## Al5Ti [C2/m, no. 12], (010) surface plane, 8.5 Å slab
r2SCAN results
surface energy σ: 0.90 J/m²

## BaGe2Sn2 [I4/mmm, no. 139], (100) surface plane, 7.4 Å slab
HSE06 results
remark: doubtful: it includes the strain energy of another functional's geometry
surface energy σ: 0.35 J/m²

## PbS5Sn4 [I4, no. 79], (100) surface plane, 13.7 Å slab
HSE06 results
surface energy σ: 0.06 J/m²

## Cu2Li2S4Ti [I-42m, no. 121], (001) surface plane, 11.2 Å slab
LDA results
remark: doubtful: it includes the strain energy of another functional's geometry
surface energy σ: 0.59 J/m²